First-principles data

tetragonal Zr2TaSi2 (P4/mbm, #127), (100) surface plane, slab thickness = 10.2 Å; DFT-r2SCAN; calculated electronic band gap: 0.00 eV
cubic MnIr3 (Pm-3m, #221), (111) surface plane, slab thickness = 8.7 Å; r²SCAN+rVV10; calculated electronic band gap: 0.00 eV
Nb2CP (P63/mmc); rSCAN; density of states within about 0.4 eV of the Fermi energy: 0.332 states/eV per atom
Ta3Ag2, slab cut parallel to the (110) plane, about 7 Å thick, with gold in place of the outermost silver; DFT-HSE06; calculated electronic band gap: 0.00 eV
tetragonal NpCl4 (I41/amd, #141), (110) surface plane, slab thickness = 17.4 Å; DFT-PBEsol; maximum spin magnetic moment on a single atom: 3.106 μB
cubic Li2S, Na_Li defect, 1 out of 32; LAK; calculated largest energy gap near the Fermi level: 4.290 eV; calculated gap between the highest occupied and lowest unoccupied levels: 4.290 eV
monoclinic ordered GaTe0.625Se0.25S0.125 (Pm, #6); N12; calculated electronic band gap: 0.59 eV
YbCuSb2 (P4/nmm); r²SCAN-L; density of states within about 0.2 eV of the Fermi energy: 0.325 states/eV per atom